Q: What does r2SCAN give for Ti8FeGa2 intermetallic in Immm?
A: The distance between the nearest titanium and iron atoms is 2.33 Å, the distance between the nearest titanium and gallium atoms is 2.76 Å and the smallest titanium–titanium separation d_min is 2.79 Å.